According to r²SCAN+rVV10, Ca2Bi10O17 (P1) has a mass per unit volume of 8.38 g/cm³, an energy relative to the most stable decomposition products of 38 meV/atom and a cohesion energy of 4.29 eV/atom. According to PBEsol, Al3TiN4 (Pm-3m) has a mass per unit volume of 4.44 g/cm³, an energy relative to the most stable decomposition products of 228 meV/atom and a DOS(EF) of 0.16 per eV per atom. According to r2SCAN, the Ti-Co-Zn compound Ti₅Co₂Zn₄ (Pbam) has a mass per unit volume of 6.47 g/cm³, an energy relative to the most stable decomposition products of 15 meV/atom, a cohesion energy of 3.83 eV/atom and a DOS(EF) of 0.50 per eV per atom. According to PBE0, Lu₁₂CoTa₃O₂₈ (lutetium cobalt tantalum oxide) (C2) has a mass per unit volume of 9.44 g/cm³ and an energy relative to the most stable decomposition products of 47 meV/atom. At the r²SCAN+rVV10 level, Ag₄SnSe₅ (silver tin selenide) (P2₁/c) shows a mass per unit volume of 6.63 g/cm³, an energy relative to the most stable decomposition products of 74 meV/atom and a cohesion energy of 3.11 eV/atom. At the r2SCAN level, FeAs2O6 (P-31m) shows a mass per unit volume of 5.51 g/cm³, an energy relative to the most stable decomposition products of 37 meV/atom and a cohesion energy of 4.40 eV/atom. At the r2SCAN level, Ti3Mo2Ge3 (P63/mcm) shows a mass per unit volume of 7.25 g/cm³, an energy relative to the most stable decomposition products of 36 meV/atom, a cohesion energy of 5.14 eV/atom and a DOS(EF) of 0.57 per eV per atom. According to r²SCAN+rVV10, Hg2CdTe2S (Cc) has a mass per unit volume of 7.10 g/cm³, an energy relative to the most stable decomposition products of 58 meV/atom and a cohesion energy of 2.13 eV/atom. At the r²SCAN+rVV10 level, perovskite YGaO₃ (Pnma) shows a mass per unit volume of 6.30 g/cm³, an energy relative to the most stable decomposition products of 16 meV/atom and a cohesion energy of 6.26 eV/atom. According to r2SCAN, Zr₄N₃ (zirconium nitride) (C2/m) has a mass per unit volume of 6.97 g/cm³, an energy relative to the most stable decomposition products of 1 meV/atom, a cohesion energy of 7.01 eV/atom and a DOS(EF) of 0.36 per eV per atom. At the r²SCAN+rVV10 level, MgZn₂Se₃ (magnesium zinc selenide) (Cc) shows a mass per unit volume of 4.59 g/cm³, an energy relative to the most stable decomposition products of 18 meV/atom and a cohesion energy of 3.23 eV/atom. At the r2SCAN level, MgGa₂SnAs₄ (magnesium gallium tin arsenide) (I4̄) shows a mass per unit volume of 4.82 g/cm³, an energy relative to the most stable decomposition products of 20 meV/atom and a cohesion energy of 3.18 eV/atom. At the r²SCAN+U level, CaV₃O₇ (calcium vanadium oxide) (Pnma) shows a mass per unit volume of 3.53 g/cm³ and an energy relative to the most stable decomposition products of -1 meV/atom. According to r2SCAN, Mg₃Si₄O₁₀F₂ (P1̄) has a mass per unit volume of 2.80 g/cm³, an energy relative to the most stable decomposition products of -12 meV/atom and a cohesion energy of 6.03 eV/atom. According to HSEsol, RhZn15Sn16Sb32 (P-4) has a mass per unit volume of 5.81 g/cm³ and an energy relative to the most stable decomposition products of 42 meV/atom. Experimentally, Ba2SiSe4 (P21/m) has a density of 4.9 g/cm³ (monoclinic, calculated from X-ray cell). At the r²SCAN+rVV10 level, Ba₂SiSe₄ (P2₁/m) shows a mass per unit volume of 4.88 g/cm³, an energy relative to the most stable decomposition products of -82 meV/atom and a cohesion energy of 4.58 eV/atom. At the r²SCAN+U level, TiV₂O₇ (titanium vanadium oxide) (Pa3̄) shows a mass per unit volume of 2.76 g/cm³ and an energy relative to the most stable decomposition products of -17 meV/atom. According to r2SCAN, the Sm-Co-Al compound Sm₄CoAl (F4̄3m) has a mass per unit volume of 7.38 g/cm³ and a DOS(EF) of 0.70 per eV per atom. According to r2SCAN, Ca₂Co₃O₈ (calcium cobalt oxide) (C2/m) (ISPIN = 1) has a mass per unit volume of 4.48 g/cm³, a cohesion energy of 4.95 eV/atom and a DOS(EF) of 0.879 per eV per atom. According to r2SCAN, Ca₂CoRu₃B₄ (calcium cobalt ruthenium boride) (P4̄m2) has a mass per unit volume of 5.44 g/cm³, an energy relative to the most stable decomposition products of 27 meV/atom, a cohesion energy of 5.63 eV/atom and a DOS(EF) of 0.34 per eV per atom. According to r²SCAN+D4, LiC5O4NH8 (P1) has a mass per unit volume of 1.65 g/cm³ and an energy relative to the most stable decomposition products of 87 meV/atom. At the r²SCAN+rVV10 level, Hg₃BeTe₄ (mercury beryllium telluride) (I4̄2m) shows a mass per unit volume of 7.50 g/cm³, an energy relative to the most stable decomposition products of 14 meV/atom and a cohesion energy of 2.24 eV/atom. As measured, AlPO4 (P3121) has a density of 2.62 g/cm³ (berlinite, calculated from X-ray cell). According to r²SCAN+rVV10, berlinite (AlPO4) (P3121) has a mass per unit volume of 2.69 g/cm³, an energy relative to the most stable decomposition products of -66 meV/atom and a cohesion energy of 6.00 eV/atom. At the r2SCAN level, the Hf-Sn compound Hf₃Sn₂ (P4/mbm) shows a mass per unit volume of 11.66 g/cm³, an energy relative to the most stable decomposition products of 75 meV/atom, a cohesion energy of 5.48 eV/atom and a DOS(EF) of 0.64 per eV per atom.